IrCa2 (#140); r²SCAN+rVV10, for the best-conducting or the mean polarisation (remark: above a zero of ε1 at 1.68 eV that is too damped to count); ħω_p of the lowest plasmon (most conductive polarisation or polarisation average) 9.01 eV
InCdMgLi (#216); r²SCAN, for the best-conducting or the mean polarisation (remark: above a zero of ε1 at 0.92 eV that is too damped to count); ħω_p of the lowest plasmon (most conductive polarisation or polarisation average) 10.18 eV
PdMgCa3 (#221); r²SCAN, for the best-conducting or the mean polarisation; ħω_p of the lowest plasmon (most conductive polarisation or polarisation average) 5.98 eV
Mo3Ca2N7 (#113), wavelength: 555, thickness: 200; r²SCAN, for the best-conducting or the mean polarisation (remark: above a zero of ε1 at 0.65 eV that is too damped to count); ħω_p of the lowest plasmon (most conductive polarisation or polarisation average) 12.72 eV
Nb4C2PCl2 (#160), wavelength: 633, thickness: 10; r²SCAN+rVV10, for the best-conducting or the mean polarisation; ħω_p of the lowest plasmon (most conductive polarisation or polarisation average) 9.22 eV
Ca3Tl5Sb (P63/mcm); r²SCAN, for the best-conducting or the mean polarisation; ħω_p of the lowest plasmon (most conductive polarisation or polarisation average) 10.93 eV
CaMgIn6 (P4/mmm); r²SCAN, for the best-conducting or the mean polarisation; ħω_p of the lowest plasmon (most conductive polarisation or polarisation average) 11.51 eV
LuYC2Br2 (Cm); r²SCAN+rVV10, for the best-conducting or the mean polarisation; ħω_p of the lowest plasmon (most conductive polarisation or polarisation average) 2.56 eV
Ga3Mg2Li (#164); r²SCAN, for the best-conducting or the mean polarisation; ħω_p of the lowest plasmon (most conductive polarisation or polarisation average) 13.24 eV
Ca2AlSi3 (Fmmm); r²SCAN, for the best-conducting or the mean polarisation; ħω_p of the lowest plasmon (most conductive polarisation or polarisation average) 14.30 eV
PdAs3 (Im-3), wavelength: 633, thickness: 10; PBEsol, for the best-conducting or the mean polarisation (remark: above a zero of ε1 at 0.96 eV that is too damped to count); ħω_p of the lowest plasmon (most conductive polarisation or polarisation average) 19.22 eV
In4AuLi (#97); r²SCAN, for the best-conducting or the mean polarisation; ħω_p of the lowest plasmon (most conductive polarisation or polarisation average) 11.12 eV